DFT results

## Zr2CoAg (Amm2), biaxially strained by -0.5% in the (010) plane
GGA-PBE results
a: 4.220 Å
lattice parameter b: 3.349 Å
cell parameter along the c axis: 10.50 Å
ρ_calc: 7.818 g/cm³
nearest-neighbor distance averaged over all atoms: 2.646 Å
shortest center-to-vertex distance in the Ag coordination polyhedron: 2.789 Å

## RbGdSiS4 (P21)
PBE+U results
a: 6.492 Å
lattice parameter b: 6.722 Å
cell parameter along the c axis: 9.080 Å
lattice angle β of the conventional cell: 107.7 °

## In4NPAs2 (Pm), -2.4% uniaxial strain parallel to [010]
GGA-PBE results
average volume per atom: 24.7 Å³ per atom

## CaSnF2I2, nanosheet
r2SCAN meta-GGA results
remark: doubtful
IP: 6.27 eV

## Ga6O (R-3m)
r2SCAN meta-GGA results
heat of formation: -0.38 eV atom⁻¹

## orthorhombic SiSe2, biaxially strained by +3% in the (100) plane
PBEsol+D3(BJ) results
hole conductivity effective mass (directional harmonic mean): 1.284 mₑ

## Pb2BiNbO6 (Amm2)
MACE-MPA-0 (machine-learned potential) results
remark: without LO-TO splitting
maximum zone-center phonon frequency (no LO-TO splitting): 755 1/cm

## TaNbTiN3 (Amm2), keeping the TaNbVN3 lattice
GGA-PBEsol results
mean density of states in a window of roughly ±0.2 eV centred on EF: 0.464 states/eV per atom

## InSbSTe2 (R3m)
SevenNet-0+D3(BJ) (machine-learned potential) results
Voigt–Reuss–Hill shear modulus: 7.49 GPa
Hill-averaged Young's modulus: 21.22 GPa
elastic stiffness coefficient c11: 59.64 GPa
elastic stiffness coefficient c12: 39.81 GPa
elastic stiffness coefficient c13: 32.31 GPa
elastic stiffness coefficient c33: 55.09 GPa

## FeCoB2 (P2_1/m), +2% uniaxial strain parallel to [100]
PET-OMat-S (machine-learned potential) results
average volume per atom: 7.9 Å³ per atom

## LaAgZn (P-6m2)
vdW-DF results
heat of formation: -0.36 eV atom⁻¹

## IrCo3 (Pm-3m), on the lattice of TaCo3
GGA-PBEsol results
remark: doubtful
mean density of states in a window of roughly ±0.2 eV centred on EF: 1.403 states/eV per atom
Fermi-surface average of vF: 2.833 10⁵ m/s
spin polarization near the Fermi level: -32.69 %
maximum local spin moment: 1.639 Bohr magnetons

## Tl2Cd2CuO6 (I4/mmm)
r2SCAN meta-GGA results
average volume per atom: 13.4 Å³ per atom

## BaSb2 (P21/m), -3% uniaxial strain along [010]
PET-MAD-S 1.6 (machine-learned potential) results
average volume per atom: 35.8 Å³ per atom

## PbZnSTe (P4/mmm), under an applied pressure of 1 GPa
optB88-vdW results
mean density of states in a window of roughly ±0.2 eV centred on EF: 0.359 states/eV per atom
Fermi-surface average of vF: 5.335 10⁵ m/s

## NaBa3N (P6_3/mmc), biaxially strained by -2% in the (10-10) plane
GGA-PBEsol results
mean density of states in a window of roughly ±0.2 eV centred on EF: 0.744 states/eV per atom
strain energy per atom: 2.969 meV atom⁻¹
mean in-plane normal stress in the tension-positive convention: -0.566 GPa

## Pd2GeSi (C222)
DFT-LDA results
remark: doubtful: it includes the strain energy of another functional's geometry
heat of formation: -0.29 eV atom⁻¹

## IrPtNi2Si4 (Pm), -0.5% uniaxial strain along [001]
GGA-PBEsol results
mean density of states in a window of roughly ±0.2 eV centred on EF: 0.265 states/eV per atom
strain energy per atom: 0.205 meV atom⁻¹
uniaxial stress (+ tensile, − compressive): -0.956 GPa

## Tl9Sb2AsS9 (P3m1), biaxially strained by +3% in the (11-20) plane
GGA-PBE results
remark: doubtful
hole conductivity effective mass (directional harmonic mean): 1.631 mₑ

## AlBP2 (P-6m2)
PBEsol+D3(BJ) results
average volume per atom: 14.2 Å³ per atom

## HgZnSeTe (R3m), -3% biaxial strain in the (10-10) plane
r2SCAN meta-GGA results
cell parameter along the c axis: 20.58 Å
ρ_calc: 6.992 g/cm³
nearest-neighbor distance averaged over all atoms: 2.527 Å
shortest center-to-vertex distance in the Se coordination polyhedron: 2.413 Å
maximum first-shell bond length around selenium: 2.668 Å
strain component in the direction normal to (10-10): 2.989 %

## AuAlCl4 (C2/m)
PET-MAD-S 1.6 (machine-learned potential) results
remark: doubtful: it includes the strain energy of another functional's geometry
heat of formation: -1.12 eV atom⁻¹

## RuCoIr2Si8 (P2/m), under an applied pressure of 2.5 GPa
GGA-PBE results
average volume per atom: 14.6 Å³ per atom

## 4H-Ge
PET-MAD-S 1.6 (machine-learned potential) results
lowest zone-center optical phonon frequency (negative if imaginary): 47.82 1/cm